DFT results

B(OH)2-OSi(OH)3 + H3PO4 reaction in water (B–O cleavage, borosilicate glass cluster model), 6 additional explicit water molecules, 1 M etchant, associative mechanism by ωB97M-V/C-PCM//B3LYP-D4 (remark: this method missed its lab check) => Gibbs energy barrier at 25 °C (largest rise from the reactants or any minimum reached first) 56.7 kJ/mol, log10 of the Eyring rate per bond in s⁻¹ (25 °C, 1 mol/L of etchant) 2.9
aqueous F⁻ attack on the Si-H bond of Si(SiH3)(OH)2-H, a cluster model of silicon, in the presence of NH4⁺, associative mechanism, 3 additional explicit waters, preformed etchant complex at 1 mol/L by ωB97M-V/C-PCM//B3LYP-D4 (remark: this method missed its lab check) => Gibbs energy barrier at 25 °C (largest rise from the reactants or any minimum reached first) 60.4 kJ/mol, log10 of the Eyring rate per bond in s⁻¹ (25 °C, 1 mol/L of preassociated etchant) 2.2
reaction Si(OH)3-OSi(CH3)3 + HF2⁻ (aqueous Si–O cleavage, cluster model for silylated oxides or low-k films), 3 additional explicit water molecules, 1 M etchant, associative mechanism by PBE0-D3(BJ)/SMD//B3LYP-D4 (remark: this method missed its lab check) => Gibbs energy barrier at 25 °C (largest rise from the reactants or any minimum reached first) 90.8 kJ/mol, log10 of the Eyring rate per bond in s⁻¹ (25 °C, 1 mol/L of etchant) -3.1
the aqueous cleavage of the Si-N bond of Si(OH)F2-NHSiH3 (a cluster model of silicon nitride) by H2F3⁻, 3 further explicit waters, etchant at 1 mol/L, associative path by PBE0-D3(BJ)/SMD//B3LYP-D4 (remark: this method missed its lab check; ωB97M-V's Si-N barriers are far below those from measured etch rates) => Gibbs energy barrier at 25 °C (largest rise from the reactants or any minimum reached first) 31.5 kJ/mol, log10 of the Eyring rate per bond in s⁻¹ (25 °C, 1 mol/L of etchant) 7.3